PET-OMat-S (machine-learned potential) gives the (110) surface of TiTaC2 in P4/mmm (13.3 Å film) a surface energy σ of 1.38 J m⁻².